Relaxed structures from a DFT study of Cl substituting for Al at the coincidence interface of RuAl(110) with O-terminated α-quartz SiO2(0001)

They can include metastable forms and reference structures, such as a clean host or a free molecule. Learned potentials proposed many of the starting structures, and made any amorphous part.

A periodic cell (Al65ClO72Ru66Si30), relaxed in r2SCAN with the first 38 atoms held:
234
Lattice="0 8.4365 0 -14.9137 0 0 -0.4803 -0.4658 24.4985" pbc="T T T"
Si -7.204 1.386 21.048
Si -12.244 1.448 21.085
Si -4.684 5.603 21.059
Si -9.737 5.685 21.062
Si -2.287 1.564 21.209
Si -14.626 5.866 21.15
O -5.94 1.934 21.897
O -3.353 5.96 21.913
O -13.342 0.714 22.037
O -10.944 1.733 22.004
O -10.786 4.905 22.041
O -5.75 5.009 22.131
O -13.321 6.007 22.081
O -8.534 6.11 22.073
O -8.107 0.61 22.187
O -1.005 1.626 22.215
O -3.445 1.168 22.319
O -0.766 5.387 22.341
Al -2.356 5.418 23.339
Al -5.171 1.172 23.378
Al -14.395 1.254 23.397
Ru -10.044 3.383 23.498
Ru -6.549 3.363 23.513
Al -11.093 0.989 23.643
Al -8.234 5.227 23.639
Al -11.251 5.661 23.627
Ru -9.485 7.542 23.556
Ru -12.856 7.611 23.581
Ru -3.693 7.573 23.608
Al -8.305 1.555 23.715
Ru -0.801 3.388 23.709
Al -14.129 5.356 23.68
Ru -6.838 7.683 23.672
Al -2.236 1.227 23.808
Ru -3.743 3.349 23.796
Al -5.337 5.646 23.759
Ru -0.823 7.485 23.801
Ru -12.723 3.238 23.884
Ru -6.25 1.72 1.101
Ru -12.256 1.819 1.052
Ru -3.248 5.913 1.11
Ru -9.255 5.962 1.136
Ru -0.351 6.012 1.143
Ru -9.273 1.73 1.179
Ru -0.252 1.704 1.197
Ru -3.344 1.761 1.183
Al -7.781 3.845 1.159
Al -4.852 3.869 1.242
Ru -12.226 5.93 1.178
Ru -6.311 5.968 1.174
Al -10.754 8.053 1.16
Al -4.77 8.057 1.194
Al -1.747 3.822 1.292
Al -13.827 3.898 1.323
Al -10.648 3.879 1.311
Al -13.658 8.063 1.258
Al -7.788 8.071 1.256
Al -1.869 8.108 1.274
Al -13.715 1.733 3.323
Al -10.782 1.744 3.305
Al -7.754 1.722 3.278
Al -4.829 1.747 3.3
Al -1.801 1.731 3.295
Ru -12.25 3.845 3.339
Ru -9.241 3.829 3.339
Ru -3.306 3.84 3.308
Ru -6.311 3.859 3.28
Al -10.744 5.945 3.311
Al -4.771 5.947 3.26
Al -13.742 5.958 3.314
Al -7.81 5.97 3.297
Al -1.813 5.957 3.304
Ru -12.231 8.057 3.316
Ru -9.286 8.071 3.3
Ru -6.273 8.055 3.316
Ru -3.323 8.069 3.304
Ru -0.308 8.06 3.304
Ru -0.318 3.844 3.376
Ru -6.293 1.737 5.41
Ru -3.308 1.735 5.387
Ru -0.315 1.739 5.436
Ru -9.276 1.755 5.435
Al -10.804 3.837 5.423
Al -7.744 3.849 5.412
Al -1.843 3.848 5.428
Al -4.812 3.852 5.367
Ru -9.282 5.929 5.448
Ru -0.335 5.948 5.431
Ru -6.286 5.966 5.378
Ru -3.303 5.968 5.389
Al -13.806 8.05 5.424
Al -10.729 8.065 5.409
Al -7.817 8.067 5.397
Al -4.774 8.073 5.433
Al -1.796 8.069 5.379
Ru -12.279 1.7 5.46
Al -13.705 3.848 5.459
Ru -12.253 5.973 5.462
Al -4.791 5.978 7.441
Al -10.806 1.728 7.503
Al -7.78 1.711 7.506
Al -4.775 1.733 7.498
Al -1.835 1.764 7.485
Ru -0.326 3.84 7.515
Ru -3.385 3.851 7.483
Al -13.78 5.918 7.51
Al -10.777 5.937 7.547
Al -7.764 5.985 7.459
Ru -12.306 8.062 7.528
Ru -6.315 8.081 7.481
Ru -3.197 8.052 7.501
Al -13.788 1.749 7.59
Ru -9.244 3.832 7.567
Ru -6.321 3.84 7.556
Al -1.834 5.941 7.551
Ru -9.363 8.064 7.634
Ru -12.193 3.825 7.702
Ru -0.353 8.049 7.671
Al -1.892 3.96 9.438
Al -4.749 8.174 9.38
Ru -9.339 1.658 9.589
Al -13.98 3.86 9.622
Al -4.782 3.859 9.644
Ru -9.194 6.024 9.591
Ru -6.268 5.955 9.57
Al -7.597 8.097 9.638
Ru -6.273 1.794 9.674
Ru -3.262 1.807 9.652
Ru -0.438 1.761 9.729
Ru -7.858 3.894 9.664
Ru -12.34 5.836 9.701
Ru -3.418 6.006 9.719
Ru -13.632 8 9.66
Ru -11.04 8.044 9.723
Ru -12.287 1.77 9.799
Ru -10.416 3.872 9.822
Ru -0.34 6.018 9.756
Cl -2.015 0.767 11.399
Ru -12.24 3.581 11.441
Al -7.852 1.882 11.491
Ru -9.291 7.884 11.451
Al -10.801 5.91 11.633
Al -4.916 6.702 11.554
Al -4.85 1.582 11.668
Al -2.013 5.727 11.702
Al -7.616 5.932 11.749
Al -13.896 1.071 11.787
Al -1.068 2.893 11.794
Al -10.524 1.816 11.97
Al -13.566 6.298 11.953
O -4.713 -0.011 12.6
O -2.195 4.007 12.638
O -7.636 4.549 12.808
O -14.398 7.99 12.801
O -8.943 2.393 12.886
O -13.521 4.659 12.88
O -6.28 6.657 12.874
O -14.755 2.363 13.041
O -4.483 2.682 12.959
O -11.935 6.631 12.961
O -10.432 0.373 13.074
O -1.728 6.612 13.163
Si -3.419 3.582 13.705
Si -8.411 3.629 13.821
Si -5.713 7.879 13.789
Si -13.925 3.498 13.935
Si -0.742 7.642 13.855
Si -11.217 7.711 13.957
O -6.801 0.511 14.314
O -4.133 4.905 14.305
O -1.584 0.469 14.419
O -9.638 4.397 14.562
O -12.325 0.094 14.805
O -12.774 2.716 14.774
O -2.684 2.812 14.915
O -7.441 2.985 14.956
O -14.893 4.264 14.975
O -10.2 6.946 14.966
O -14.936 6.958 15.128
O -4.913 7.285 15.055
Si -7.046 1.549 15.565
Si -2.058 1.489 15.575
Si -4.432 5.832 15.6
Si -12.272 1.456 15.676
Si -9.639 5.597 15.659
Si -14.594 5.583 15.866
O -10.759 1.708 16.176
O -13.028 5.641 16.241
O -8.128 5.82 16.193
O -5.667 1.69 16.381
O -0.761 1.911 16.425
O -3.054 6.026 16.413
O -8.234 1.008 16.519
O -3.156 0.865 16.586
O -5.585 5.221 16.567
O -10.565 5.169 16.913
O -13.218 1.216 16.957
O -0.567 5.444 17.196
Si -9.64 1.297 17.278
Si -7.02 5.412 17.311
Si -4.527 1.151 17.391
Si -12.046 5.414 17.499
Si -14.69 1.396 17.58
Si -2.111 5.551 17.628
O -4.976 -0.23 18.079
O -10.059 -0.056 18.066
O -7.433 4.052 18.092
O -2.575 4.099 18.13
O -15.247 0.008 18.187
O -9.522 2.519 18.323
O -12.549 4.12 18.32
O -6.963 6.59 18.416
O -12.067 6.715 18.455
O -4.329 2.239 18.573
O -14.629 2.504 18.747
O -2.18 6.631 18.827
Si -8.538 3.497 19.153
Si -6.013 7.641 19.181
Si -11.077 7.775 19.174
Si -3.526 3.451 19.251
Si -13.614 3.57 19.402
Si -1.213 7.797 19.374
O -6.889 0.399 19.808
O -11.956 0.545 19.78
O -4.524 4.563 19.831
O -9.332 4.733 19.814
O -14.512 4.768 19.993
O -2.166 0.46 20.059
O -7.9 2.673 20.373
O -10.305 7.042 20.382
O -5.212 6.973 20.397
O -2.612 2.962 20.5
O -15.124 7.245 20.506
O -12.825 2.877 20.611

A slab (Al65ClO72Ru66Si30, net moment 1.6 μB), relaxed in r2SCAN with the first 38 atoms held:
234
Lattice="0 8.4365 0 -14.9137 0 0 0 0 36.77" pbc="T T F"
Si -7.204 1.386 15.148
Si -12.244 1.448 15.185
Si -4.684 5.603 15.159
Si -9.737 5.685 15.162
Si -14.626 5.866 15.25
Si -2.287 1.564 15.309
O -5.94 1.934 15.997
O -3.353 5.96 16.013
O -13.342 0.714 16.137
O -10.944 1.733 16.104
O -10.786 4.905 16.141
O -5.75 5.009 16.231
O -13.321 6.007 16.181
O -8.534 6.11 16.173
O -8.107 0.61 16.287
O -1.005 1.626 16.315
O -3.445 1.168 16.419
O -0.766 5.387 16.441
Al -2.356 5.418 17.439
Al -5.171 1.172 17.478
Al -14.395 1.254 17.497
Ru -10.044 3.383 17.598
Ru -6.549 3.363 17.613
Al -11.093 0.989 17.743
Al -8.234 5.227 17.739
Al -11.251 5.661 17.727
Ru -9.485 7.542 17.656
Ru -12.856 7.611 17.681
Ru -3.693 7.573 17.708
Al -8.305 1.555 17.815
Ru -0.801 3.388 17.809
Al -14.129 5.356 17.78
Ru -6.838 7.683 17.772
Al -2.236 1.227 17.909
Ru -3.743 3.349 17.896
Al -5.337 5.646 17.859
Ru -0.823 7.485 17.901
Ru -12.723 3.238 17.984
O -13.852 2.838 6.516
O -3.94 2.79 6.52
O -1.363 6.989 6.504
O -8.907 2.719 6.586
O -11.407 6.956 6.597
O -6.419 6.984 6.591
O -14.807 1.983 7.497
O -4.861 2.014 7.595
O -12.311 6.102 7.624
O -2.321 6.218 7.551
O -9.785 1.904 7.669
O -7.322 6.194 7.673
Si -13.894 3.189 8.094
Si -8.885 3.176 8.137
Si -3.903 3.24 8.072
Si -6.386 7.44 8.142
Si -1.37 7.438 8.057
Si -11.425 7.354 8.165
O -2.023 0.366 8.548
O -9.603 4.503 8.648
O -4.53 4.609 8.582
O -12.162 0.229 8.694
O -7.046 0.357 8.651
O -14.597 4.505 8.655
O -2.671 2.877 9.045
O -12.681 2.799 9.082
O -7.62 2.885 9.101
O -10.179 7.028 9.141
O -5.139 7.108 9.112
O -0.158 7.074 9.057
Si -2.125 1.498 9.686
Si -14.579 5.693 9.74
Si -4.608 5.717 9.746
Si -12.166 1.428 9.768
Si -7.102 1.506 9.776
Si -9.632 5.644 9.783
O -10.678 1.659 10.346
O -13.098 5.897 10.348
O -0.686 1.807 10.356
O -8.163 5.87 10.413
O -3.164 5.987 10.425
O -5.652 1.75 10.451
O -3.145 0.978 10.83
O -8.156 1.051 10.916
O -5.642 5.191 10.874
O -13.168 1.053 10.991
O -10.643 5.183 10.966
O -0.664 5.326 10.96
Si -4.581 1.187 11.531
Si -9.639 1.252 11.515
Si -7.1 5.387 11.538
Si -14.645 1.339 11.579
Si -12.116 5.462 11.56
Si -2.138 5.508 11.582
O -5.073 8.215 12.142
O -0.334 0.001 12.245
O -7.546 3.987 12.212
O -2.606 4.081 12.176
O -10.071 8.3 12.213
O -12.646 4.136 12.306
O -9.653 2.457 12.59
O -12.093 6.668 12.631
O -4.419 2.253 12.74
O -14.619 2.487 12.719
O -7.03 6.535 12.671
O -2.111 6.603 12.781
Si -8.616 3.459 13.312
Si -3.534 3.455 13.337
Si -6.039 7.633 13.307
Si -11.106 7.739 13.32
Si -13.642 3.555 13.438
Si -1.216 7.783 13.425
O -6.902 0.408 13.913
O -11.974 0.524 13.895
O -4.505 4.581 13.928
O -9.375 4.741 13.912
O -14.522 4.74 14.098
O -2.161 0.431 14.164
O -7.92 2.687 14.529
O -5.181 6.995 14.502
O -10.321 7.053 14.541
O -12.827 2.853 14.633
O -2.596 2.951 14.567
O -0.221 7.22 14.566
Ru -12.733 1.353 19.648
Ru -6.72 1.249 19.703
Ru -3.726 5.443 19.715
Ru -9.724 5.491 19.736
Ru -0.83 5.542 19.743
Ru -0.734 1.233 19.795
Ru -9.74 1.259 19.775
Ru -3.822 1.291 19.784
Al -8.245 3.376 19.76
Al -5.325 3.4 19.849
Ru -12.7 5.44 19.759
Ru -6.782 5.498 19.777
Al -11.221 7.582 19.753
Al -5.24 7.585 19.802
Al -14.32 3.422 19.932
Al -11.104 3.402 19.914
Al -2.23 3.352 19.896
Al -14.138 7.593 19.856
Al -8.258 7.599 19.857
Al -2.347 7.636 19.881
Al -8.213 1.249 21.871
Al -14.185 1.266 21.913
Al -11.24 1.277 21.886
Al -5.288 1.276 21.912
Al -2.284 1.257 21.898
Ru -12.713 3.381 21.928
Ru -9.694 3.366 21.942
Ru -6.777 3.383 21.898
Ru -3.777 3.369 21.922
Al -14.223 5.49 21.895
Al -11.202 5.477 21.895
Al -8.254 5.503 21.901
Al -5.247 5.475 21.873
Al -2.289 5.492 21.913
Ru -12.693 7.59 21.894
Ru -9.746 7.602 21.907
Ru -6.738 7.587 21.924
Ru -3.793 7.595 21.924
Ru -0.781 7.594 21.914
Ru -0.799 3.372 21.977
Ru -12.717 1.246 24.02
Ru -9.722 1.279 24.007
Ru -6.756 1.266 24.023
Ru -3.772 1.263 24.02
Ru -0.789 1.263 24.015
Al -14.17 3.374 24.047
Al -11.237 3.375 24.024
Al -8.213 3.378 24.047
Al -5.285 3.369 24.008
Al -2.3 3.374 24.049
Ru -12.724 5.501 24.009
Ru -9.721 5.47 24.024
Ru -6.74 5.484 24.015
Ru -3.779 5.486 24.013
Ru -0.796 5.484 24.023
Al -14.222 7.591 24.02
Al -11.211 7.592 24.017
Al -8.262 7.59 24.03
Al -5.255 7.596 24.046
Al -2.271 7.591 24.026
Al -11.218 1.265 26.028
Al -11.236 5.478 26.017
Al -8.231 1.234 26.085
Al -14.226 1.283 26.089
Al -5.251 1.259 26.131
Al -2.28 1.258 26.11
Ru -3.824 3.376 26.107
Ru -0.766 3.376 26.128
Al -14.222 5.457 26.091
Al -8.21 5.512 26.101
Al -5.247 5.49 26.133
Al -2.306 5.487 26.144
Ru -6.75 7.6 26.134
Ru -3.734 7.59 26.139
Ru -9.681 3.373 26.239
Ru -6.806 3.369 26.197
Ru -12.77 7.592 26.229
Ru -9.828 7.587 26.236
Ru -0.733 7.581 26.2
Ru -12.63 3.369 26.254
Al -2.323 3.404 28.018
Ru -9.771 1.2 28.126
Ru -12.671 1.343 28.13
Ru -12.672 5.411 28.128
Ru -9.811 5.554 28.116
Al -5.277 3.378 28.21
Ru -6.745 5.469 28.215
Al -8.147 7.573 28.222
Al -5.221 7.589 28.157
Al -2.263 7.575 28.244
Ru -0.797 1.238 28.254
Ru -6.764 1.268 28.259
Al -14.33 3.371 28.251
Ru -0.803 5.5 28.277
Ru -3.725 1.271 28.352
Ru -8.36 3.398 28.442
Ru -3.813 5.48 28.37
Ru -14.077 7.599 28.432
Ru -10.945 3.377 28.504
Ru -11.488 7.598 28.468
Al -14.129 1.211 30.136
Al -5.281 1.232 30.128
Al -8.353 5.378 30.115
Al -14.109 5.562 30.139
Al -8.356 1.389 30.154
Al -2.15 1.985 30.206
Ru -12.728 3.372 30.204
Ru -9.672 7.589 30.201
Al -11.228 1.23 30.264
Al -2.009 4.697 30.302
Al -11.238 5.521 30.269
Cl -3.858 5.735 30.947

A slab (Al65ClO72Ru66Si30, net moment 1.4 μB), relaxed in r2SCAN with the first 38 atoms held:
234
Lattice="0 8.4365 0 -14.9137 0 0 0 0 36.77" pbc="T T F"
Si -7.204 1.386 15.148
Si -12.244 1.448 15.185
Si -4.684 5.603 15.159
Si -9.737 5.685 15.162
Si -14.626 5.866 15.25
Si -2.287 1.564 15.309
O -5.94 1.934 15.997
O -3.353 5.96 16.013
O -13.342 0.714 16.137
O -10.944 1.733 16.104
O -10.786 4.905 16.141
O -5.75 5.009 16.231
O -13.321 6.007 16.181
O -8.534 6.11 16.173
O -8.107 0.61 16.287
O -1.005 1.626 16.315
O -3.445 1.168 16.419
O -0.766 5.387 16.441
Al -2.356 5.418 17.439
Al -5.171 1.172 17.478
Al -14.395 1.254 17.497
Ru -10.044 3.383 17.598
Ru -6.549 3.363 17.613
Al -11.093 0.989 17.743
Al -8.234 5.227 17.739
Al -11.251 5.661 17.727
Ru -9.485 7.542 17.656
Ru -12.856 7.611 17.681
Ru -3.693 7.573 17.708
Al -8.305 1.555 17.815
Ru -0.801 3.388 17.809
Al -14.129 5.356 17.78
Ru -6.838 7.683 17.772
Al -2.236 1.227 17.909
Ru -3.743 3.349 17.896
Al -5.337 5.646 17.859
Ru -0.823 7.485 17.901
Ru -12.723 3.238 17.984
O -13.851 2.837 6.516
O -3.94 2.79 6.52
O -1.363 6.989 6.504
O -8.907 2.72 6.585
O -11.407 6.955 6.596
O -6.419 6.984 6.591
O -14.807 1.982 7.496
O -4.861 2.013 7.595
O -12.31 6.101 7.625
O -2.32 6.216 7.551
O -9.784 1.904 7.668
O -7.321 6.193 7.672
Si -13.894 3.188 8.094
Si -8.884 3.175 8.136
Si -3.903 3.239 8.072
Si -6.386 7.439 8.142
Si -1.37 7.437 8.057
Si -11.424 7.353 8.165
O -2.025 0.365 8.55
O -9.602 4.502 8.648
O -4.529 4.608 8.582
O -12.161 0.228 8.693
O -7.047 0.356 8.651
O -14.597 4.504 8.654
O -2.67 2.876 9.044
O -12.681 2.798 9.082
O -7.619 2.884 9.099
O -10.178 7.028 9.14
O -5.139 7.107 9.112
O -0.157 7.074 9.057
Si -2.125 1.497 9.686
Si -14.579 5.692 9.739
Si -4.608 5.716 9.746
Si -12.165 1.428 9.768
Si -7.102 1.506 9.776
Si -9.631 5.644 9.783
O -10.678 1.659 10.345
O -13.098 5.895 10.348
O -5.65 1.749 10.449
O -0.685 1.806 10.355
O -8.162 5.869 10.412
O -3.164 5.987 10.424
O -3.144 0.979 10.832
O -8.155 1.052 10.916
O -5.642 5.191 10.875
O -13.167 1.052 10.992
O -10.642 5.183 10.966
O -0.664 5.325 10.96
Si -4.581 1.188 11.531
Si -9.639 1.252 11.515
Si -7.1 5.387 11.537
Si -14.644 1.339 11.578
Si -12.115 5.462 11.56
Si -2.138 5.508 11.581
O -5.073 8.215 12.143
O -0.334 0.002 12.245
O -7.546 3.987 12.212
O -2.606 4.081 12.176
O -10.071 8.3 12.213
O -12.644 4.136 12.307
O -9.653 2.457 12.59
O -12.093 6.669 12.63
O -4.42 2.253 12.74
O -14.618 2.488 12.717
O -7.029 6.535 12.671
O -2.111 6.603 12.78
Si -8.616 3.459 13.312
Si -3.534 3.455 13.336
Si -6.039 7.633 13.307
Si -11.105 7.739 13.32
Si -13.641 3.556 13.438
Si -1.216 7.783 13.425
O -6.902 0.408 13.913
O -11.974 0.524 13.894
O -4.506 4.581 13.928
O -9.375 4.741 13.912
O -14.522 4.74 14.098
O -2.161 0.431 14.164
O -7.92 2.687 14.528
O -5.181 6.995 14.502
O -10.321 7.053 14.541
O -12.828 2.853 14.633
O -2.597 2.951 14.567
O -0.221 7.22 14.565
Ru -12.734 1.354 19.647
Ru -6.718 1.247 19.7
Ru -3.725 5.442 19.716
Ru -9.724 5.491 19.735
Ru -0.831 5.541 19.745
Ru -0.734 1.232 19.796
Ru -9.74 1.26 19.775
Ru -3.822 1.291 19.784
Al -8.242 3.376 19.761
Al -5.324 3.4 19.849
Ru -12.701 5.44 19.759
Ru -6.78 5.498 19.776
Al -11.222 7.583 19.752
Al -5.236 7.584 19.805
Al -14.321 3.421 19.932
Al -11.106 3.402 19.913
Al -2.23 3.351 19.896
Al -14.141 7.592 19.856
Al -8.259 7.598 19.857
Al -2.346 7.636 19.883
Al -14.189 1.266 21.916
Al -11.247 1.278 21.883
Al -8.207 1.25 21.868
Al -5.285 1.275 21.913
Al -2.283 1.259 21.897
Ru -12.717 3.381 21.927
Ru -9.695 3.365 21.937
Ru -6.771 3.383 21.899
Ru -3.777 3.369 21.924
Al -14.22 5.49 21.894
Al -11.205 5.478 21.891
Al -8.256 5.503 21.895
Al -5.242 5.477 21.875
Al -2.292 5.491 21.92
Ru -12.695 7.592 21.894
Ru -9.748 7.603 21.905
Ru -6.738 7.587 21.922
Ru -3.787 7.595 21.93
Ru -0.782 7.592 21.919
Ru -0.8 3.373 21.978
Ru -12.727 1.246 24.024
Ru -9.724 1.28 23.991
Ru -6.749 1.267 24.02
Ru -3.765 1.264 24.02
Ru -0.793 1.266 24.023
Al -11.24 3.374 24.015
Al -8.21 3.377 24.037
Al -5.272 3.371 24.026
Ru -12.721 5.501 24.01
Ru -9.728 5.467 24.018
Ru -6.743 5.484 24.002
Ru -3.78 5.488 24.026
Ru -0.785 5.484 24.021
Al -14.22 7.593 24.024
Al -11.215 7.593 24.017
Al -8.264 7.591 24.023
Al -5.258 7.597 24.045
Al -2.266 7.589 24.038
Al -14.18 3.373 24.057
Al -2.302 3.378 24.054
Al -11.209 1.264 26.007
Al -11.232 5.484 26.028
Al -8.247 1.233 26.056
Al -14.249 1.294 26.118
Al -5.229 1.268 26.133
Al -2.277 1.257 26.135
Ru -3.798 3.373 26.148
Ru -0.792 3.375 26.149
Al -14.22 5.454 26.082
Al -8.225 5.516 26.073
Al -5.264 5.482 26.116
Al -2.28 5.497 26.113
Ru -6.758 7.594 26.135
Ru -3.75 7.602 26.147
Ru -12.626 3.37 26.238
Ru -9.684 3.381 26.226
Ru -6.809 3.377 26.196
Ru -12.767 7.594 26.244
Ru -9.825 7.586 26.229
Ru -0.718 7.603 26.209
Ru -9.775 1.196 28.116
Ru -12.63 1.337 28.104
Al -2.302 3.418 28.133
Ru -12.679 5.416 28.131
Ru -9.776 5.559 28.126
Al -5.239 7.607 28.14
Ru -6.783 1.281 28.187
Al -14.302 3.341 28.223
Al -5.269 3.347 28.205
Ru -6.765 5.463 28.246
Al -8.155 7.589 28.219
Al -2.253 7.553 28.189
Ru -0.842 1.22 28.339
Ru -3.786 5.479 28.335
Ru -0.763 5.483 28.258
Ru -3.721 1.231 28.423
Ru -8.385 3.378 28.432
Ru -10.96 3.384 28.468
Ru -14.069 7.598 28.452
Ru -11.487 7.589 28.489
Al -13.96 1.079 30.146
Al -8.337 1.365 30.139
Al -2.219 5.386 30.134
Al -5.482 1.091 30.152
Cl -2.222 2.037 30.238
Ru -12.763 3.359 30.202
Al -8.345 5.382 30.157
Al -5.339 5.537 30.159
Al -14.093 5.577 30.165
Ru -9.692 7.589 30.202
Al -11.177 1.301 30.26
Al -11.223 5.464 30.262

A slab (Al65ClO72Ru66Si30, net moment 1.7 μB), relaxed in r2SCAN with the first 38 atoms held:
234
Lattice="0 8.4365 0 -14.9137 0 0 0 0 36.77" pbc="T T F"
Si -7.204 1.386 15.148
Si -12.244 1.448 15.185
Si -4.684 5.603 15.159
Si -9.737 5.685 15.162
Si -14.626 5.866 15.25
Si -2.287 1.564 15.309
O -5.94 1.934 15.997
O -3.353 5.96 16.013
O -13.342 0.714 16.137
O -10.944 1.733 16.104
O -10.786 4.905 16.141
O -5.75 5.009 16.231
O -13.321 6.007 16.181
O -8.534 6.11 16.173
O -8.107 0.61 16.287
O -1.005 1.626 16.315
O -3.445 1.168 16.419
O -0.766 5.387 16.441
Al -2.356 5.418 17.439
Al -5.171 1.172 17.478
Al -14.395 1.254 17.497
Ru -10.044 3.383 17.598
Ru -6.549 3.363 17.613
Al -11.093 0.989 17.743
Al -8.234 5.227 17.739
Al -11.251 5.661 17.727
Ru -9.485 7.542 17.656
Ru -12.856 7.611 17.681
Ru -3.693 7.573 17.708
Al -8.305 1.555 17.815
Ru -0.801 3.388 17.809
Al -14.129 5.356 17.78
Ru -6.838 7.683 17.772
Al -2.236 1.227 17.909
Ru -3.743 3.349 17.896
Al -5.337 5.646 17.859
Ru -0.823 7.485 17.901
Ru -12.723 3.238 17.984
O -13.851 2.839 6.516
O -3.939 2.791 6.52
O -1.364 6.989 6.505
O -8.907 2.72 6.586
O -11.408 6.955 6.597
O -6.42 6.983 6.592
O -14.807 1.983 7.496
O -4.861 2.014 7.594
O -12.312 6.102 7.625
O -2.321 6.217 7.552
O -9.785 1.904 7.669
O -7.322 6.194 7.674
Si -13.894 3.189 8.094
Si -8.885 3.176 8.137
Si -3.903 3.24 8.072
Si -6.386 7.439 8.143
Si -1.371 7.437 8.057
Si -11.425 7.354 8.165
O -2.024 0.366 8.549
O -9.603 4.502 8.648
O -4.53 4.609 8.583
O -12.162 0.229 8.694
O -7.047 0.357 8.651
O -14.597 4.505 8.655
O -2.671 2.877 9.045
O -12.681 2.799 9.082
O -7.62 2.885 9.101
O -10.179 7.028 9.141
O -5.139 7.108 9.112
O -0.158 7.074 9.058
Si -2.125 1.498 9.686
Si -14.579 5.693 9.74
Si -4.608 5.717 9.746
Si -12.166 1.428 9.769
Si -7.103 1.506 9.776
Si -9.632 5.644 9.784
O -10.678 1.659 10.346
O -13.098 5.897 10.349
O -0.686 1.807 10.356
O -8.163 5.87 10.413
O -3.164 5.988 10.425
O -5.651 1.749 10.45
O -3.145 0.978 10.831
O -8.156 1.051 10.916
O -5.643 5.191 10.875
O -13.168 1.052 10.992
O -10.643 5.183 10.966
O -0.664 5.326 10.961
Si -4.582 1.187 11.531
Si -9.639 1.251 11.516
Si -7.1 5.387 11.538
Si -14.644 1.339 11.579
Si -12.116 5.461 11.561
Si -2.138 5.508 11.582
O -5.074 8.215 12.142
O -0.335 0.001 12.245
O -7.547 3.987 12.211
O -2.606 4.081 12.176
O -10.072 8.299 12.213
O -12.646 4.135 12.306
O -9.653 2.456 12.591
O -12.094 6.667 12.632
O -4.42 2.253 12.74
O -14.619 2.487 12.719
O -7.03 6.534 12.672
O -2.111 6.602 12.781
Si -8.616 3.459 13.312
Si -3.534 3.455 13.337
Si -6.039 7.633 13.307
Si -11.106 7.738 13.321
Si -13.642 3.555 13.438
Si -1.216 7.783 13.425
O -6.903 0.408 13.913
O -11.974 0.524 13.895
O -4.506 4.581 13.928
O -9.375 4.741 13.912
O -14.522 4.74 14.098
O -2.161 0.431 14.164
O -7.92 2.687 14.529
O -5.181 6.995 14.502
O -10.32 7.054 14.541
O -12.827 2.853 14.633
O -2.597 2.951 14.567
O -0.221 7.22 14.565
Ru -12.732 1.354 19.648
Ru -6.72 1.248 19.703
Ru -3.726 5.442 19.715
Ru -9.724 5.492 19.737
Ru -0.831 5.543 19.742
Ru -0.734 1.233 19.794
Ru -9.74 1.259 19.776
Ru -3.824 1.292 19.784
Al -8.244 3.376 19.761
Al -5.327 3.4 19.849
Ru -12.698 5.441 19.76
Ru -6.782 5.498 19.777
Al -11.22 7.583 19.754
Al -5.241 7.584 19.802
Al -14.32 3.423 19.93
Al -11.102 3.402 19.913
Al -2.23 3.352 19.896
Al -14.137 7.593 19.855
Al -8.26 7.598 19.858
Al -2.347 7.637 19.88
Al -8.214 1.248 21.874
Al -14.183 1.267 21.911
Al -11.238 1.278 21.889
Al -5.291 1.275 21.915
Al -2.284 1.258 21.895
Ru -12.71 3.382 21.925
Ru -9.692 3.366 21.943
Ru -6.778 3.381 21.9
Ru -3.781 3.368 21.922
Al -14.222 5.491 21.892
Al -11.197 5.477 21.899
Al -8.255 5.504 21.902
Al -5.249 5.476 21.872
Al -2.293 5.492 21.915
Ru -12.692 7.591 21.895
Ru -9.746 7.602 21.91
Ru -6.74 7.587 21.923
Ru -3.794 7.595 21.923
Ru -0.781 7.594 21.911
Ru -0.798 3.374 21.973
Ru -12.717 1.245 24.023
Ru -9.722 1.28 24.012
Ru -6.762 1.262 24.028
Ru -3.771 1.263 24.015
Ru -0.788 1.264 24.01
Al -14.164 3.375 24.037
Al -11.235 3.376 24.024
Al -5.296 3.367 24.01
Al -2.298 3.376 24.037
Ru -12.722 5.505 24.005
Ru -9.714 5.47 24.034
Ru -6.742 5.488 24.017
Ru -3.788 5.487 24.015
Ru -0.793 5.487 24.018
Al -14.224 7.593 24.018
Al -11.208 7.593 24.02
Al -8.259 7.59 24.038
Al -5.261 7.599 24.046
Al -2.272 7.59 24.022
Al -8.211 3.378 24.052
Al -11.217 1.268 26.033
Al -11.24 5.483 26.014
Al -8.229 1.234 26.092
Al -14.233 1.288 26.097
Al -5.257 1.265 26.118
Al -2.274 1.256 26.103
Ru -3.816 3.378 26.093
Ru -0.756 3.377 26.107
Al -14.219 5.466 26.079
Al -8.194 5.512 26.125
Al -5.263 5.479 26.145
Al -2.303 5.49 26.126
Ru -3.737 7.586 26.138
Ru -9.682 3.378 26.247
Ru -6.813 3.381 26.213
Ru -12.771 7.6 26.228
Ru -9.822 7.589 26.242
Ru -6.744 7.591 26.155
Ru -0.737 7.597 26.201
Ru -12.631 3.371 26.251
Al -2.311 3.39 27.982
Ru -9.774 1.2 28.135
Ru -12.675 1.349 28.133
Ru -12.678 5.415 28.123
Ru -9.818 5.56 28.108
Al -5.214 7.631 28.149
Al -5.26 3.327 28.177
Al -14.332 3.377 28.243
Ru -0.792 5.503 28.236
Al -8.138 7.56 28.233
Al -2.27 7.568 28.247
Ru -6.764 1.265 28.267
Ru -3.724 1.257 28.323
Ru -0.814 1.257 28.285
Ru -6.677 5.438 28.352
Ru -3.795 5.429 28.394
Ru -14.081 7.605 28.435
Ru -10.954 3.378 28.503
Ru -8.378 3.381 28.454
Ru -11.497 7.604 28.466
Al -14.124 1.2 30.146
Al -5.259 1.215 30.123
Al -8.484 5.304 30.146
Al -14.127 5.566 30.131
Al -8.349 1.359 30.163
Al -2.247 1.964 30.216
Ru -12.744 3.377 30.206
Al -2.018 4.716 30.206
Ru -9.687 7.584 30.202
Al -11.231 1.242 30.267
Al -11.273 5.533 30.266
Cl -5.237 6.193 30.254
